Within DFT (r2SCAN), the (110) face of niobium gallium antimonide Nb5GaSb2 (I4/mcm) (outermost layer Nb2Sb2, subsurface 2 Nb) is found to have a work function of 4.08 eV.
A random alloy of HgSe0.119Te0.881 (P3221) was studied in hybrid DFT (HSE06), where its calculated band gap equals 1.03 eV.